DFT results

Task: estimate the DFT-r2SCAN result for the (110) surface of Pr3Os4Ge13 (Pm-3n).
Answer: surface energy per unit area 1.19 J/m2

Q: What does DFT-r2SCAN give for a (191)-oriented surface of orthorhombic Pt8Al (Cmmm, No. 65)?
A: The surface energy per unit area is 1.68 J/m2.

Q: What does r2SCAN+rVV10 give for the (100) surface of CaYSi2Te6 (P-1)?
A: The surface energy per unit area is 0.32 J/m2.

Q: What does DFT-r2SCAN give for a (112)-oriented surface of monoclinic Yb2TaN3 (C2/c, No. 15) (remark: may be polar)?
A: The surface energy per unit area is 1.34 J/m2.

Task: estimate the DFT (LDA) result for a (115)-oriented surface of orthorhombic Ni7AlP (Pmmm, No. 47) (no spin).
Answer: surface energy per unit area 2.24 J/m2

Q: What does r2SCAN+rVV10 give for the (11-26) surface of CaMgTeSe (R3m)?
A: The surface energy per unit area is 0.62 J/m2.

Q: What does DFT-r2SCAN give for the (0001) surface of NaLiTlMgSbSe4 (R3m) (remark: may be polar)?
A: The surface energy per unit area is 0.24 J/m2.

Q: What does r2SCAN+rVV10 give for the (10-2) surface of Zn2Be8Se7S3 (P1)?
A: The surface energy per unit area is 0.65 J/m2.